Calculated properties

Q: What does PBEsol give for diffusion of the interstitial C along the Σ3 (111)[1-10] symmetric tilt grain boundary in CsCl-type RuAl (remark: not checked against measurements)?
A: The segregation energy relative to the same defect in bulk RuAl (negative = favourable) is 0.27 eV.